Calculated properties

Formula & Symmetry & Case & Method & Remark & Result \\
\hline
tetragonal Al$_8$Si & #139 & (101) surface plane, 10.8 Å slab & DFT (r2SCAN) & - & calculated band-gap energy 0.0 eV \\
TlHgInBr6 & P312 & - & DFT (r2SCAN) & - & E$_f$ -1.0 eV atom⁻¹ \\
FeCN2 & P63/mmc & (11-20) surface, 6.1 Å film & HISS & not the ground state & magnetization M 1.0 μ_B/atom \\
gamma-Ba$_4$Ta$_2$O$_9$ & #176 & Se-for-O substitution (Se$_{\mathrm{O}}$) (4-fold site), 1/18 substitution & hybrid DFT (HSE06) & - & calculated maximum gap around the Fermi energy 4.333 eV; calculated E$_{gap}$ (HOMO-LUMO) 4.333 eV \\